Relaxed structures from a DFT study of the gas-phase protolysis NbBr5 + CH3CH(CH3)OH → Nb(CH3CH(CH3)O)Br4 + HBr

They can include metastable forms and fragments. Learned potentials proposed many of the starting structures.

A free molecule (4 Br, 3 C, 7 H, 1 Nb and 1 O atoms, singlet), relaxed in ωB97X-D3(BJ):
16
pbc="F F F"
Nb 0.734 1.931 1.08
Br 1.281 3.787 2.632
Br -0.099 0.73 3.052
Br 3.039 1.749 0.378
Br -0.695 3.384 -0.224
C 0.734 -1.705 -0.734
H 0.345 -2.722 -0.891
H 1.039 -1.291 -1.707
H 1.62 -1.766 -0.084
C -0.339 -0.836 -0.098
H -0.616 -1.234 0.895
C -1.582 -0.651 -0.954
H -2.063 -1.626 -1.128
H -2.304 0.01 -0.453
H -1.318 -0.21 -1.928
O 0.222 0.45 0.163

The reactants' complex (5 Br, 3 C, 8 H, 1 Nb and 1 O atoms, singlet), relaxed in ωB97X-D3(BJ):
18
pbc="F F F"
Nb 2.287 -0.237 0.918
Br 2.211 1.863 2.196
Br 1.852 -2.263 -0.433
Br 1.251 -1.387 2.864
Br 4.565 -0.749 1.387
Br 2.568 1.046 -1.158
C -1.745 -1.049 -0.387
H -2.438 -0.771 0.425
H -2.344 -1.226 -1.293
H -1.235 -1.986 -0.118
C -0.737 0.058 -0.642
H -0.03 -0.25 -1.424
C -1.352 1.402 -0.989
H -0.566 2.158 -1.125
H -2.034 1.739 -0.192
H -1.928 1.32 -1.924
O 0.099 0.223 0.545
H -0.424 0.11 1.35
